First-principles data

At the r2SCAN meta-GGA level, an ordered substitutional alloy with C occupying 1/8 of the Ga sites in GaAs (No. 216) (F-43m Ga7CAs8 cell, zero net charge, (111)[11-2] shear deformation with all other strains free to relax) shows a bond distance r_Ga–As (bond with the largest elongation, shear strain 0%) of 2.492 angstrom, a bond distance r_Ga–As (bond with the largest elongation, shear strain 1.4%) of 2.492 angstrom, a bond distance r_Ga–As (bond with the largest elongation, shear strain 3.5%) of 2.493 angstrom, a bond distance r_Ga–As (bond with the largest elongation, shear strain 7%) of 2.496 angstrom, a bond distance r_Ga–As (bond with the largest elongation, shear strain 10.5%) of 2.501 angstrom and a bond distance r_Ga–As (bond with the largest elongation, shear strain 14%) of 2.509 angstrom.